Simulation summary

We ran TPSS on CoNi3Ge2Si2 in Pm, No. 6 (remark: doubtful: it includes the strain energy of another functional's geometry) and found that its formation energy per atom is -0.40 eV per atom.